DFT results

- Sr2CaMgF8 [I4/mmm]: DFT (PBE) (remark: doubtful: the cell and its end members may not have kept one structure) mixing enthalpy with respect to P4/mmm SrCaF4 and P4/mmm SrMgF4 3.598 meV atom⁻¹
- (10-10)-oriented MoSiC2 surface [P63mc], film 8.0 angstroms in thickness: DFT (PBEsol) mean nearest-neighbour distance 1.886 Å, geometric slab thickness excluding atomic radii 6.939 Å, shortest interatomic distance 1.807 Å
- (001)-oriented K2NiF4-type Ba2SnO4 surface, film 13.2 angstroms in thickness: DFT-LDA conduction band minimum below the vacuum level 1.4 eV
- AgP2SbSe6 [C2]: r2SCAN+D3(BJ) mean interlayer d-spacing 6.786 Å
- InGaPAs [Pm], (010) surface, 14.2 Å film: HSE06@PBE calculated lowest direct bandgap 1.601 eV
- Mg2SnS3 [Immm]: optB86b-vdW (remark: doubtful: it includes the strain energy of another functional's geometry) ΔHf -1.2 eV atom⁻¹
- W2Mo2S5Se3 [P3m1], neutral Mo monovacancy (VMo) (site 1 of 2), 36-site supercell, all Δμ = 0 relative to the elemental phases: PET-OMat-S+D3(BJ) (machine-learned potential) E_form 6.2 eV
- NbMoSe4 [Cm], two-dimensional crystal, 1-layer slab: rev-vdW-DF2 work function 5.7 eV
- (100)-oriented Hf4AuCu surface [C2/m], film 5.7 angstroms in thickness: revPBE work function 3.1 eV
- fluorite-type NiSi2: WC DOS within ~0.2 eV of EF 0.305 states/eV per atom, average band velocity magnitude at EF 6.872 10⁵ m/s
- Bi2Te3 [R-3m], two-dimensional crystal, 3 layers thick: PBE+D3(BJ) mean nearest-neighbour distance 3.099 Å, thickness between the outermost atoms 27.82 Å, mean interlayer d-spacing 10.15 Å
- Cu2BrCl [P-4m2]: DFT (PBEsol) calculated E_gap 0.5 eV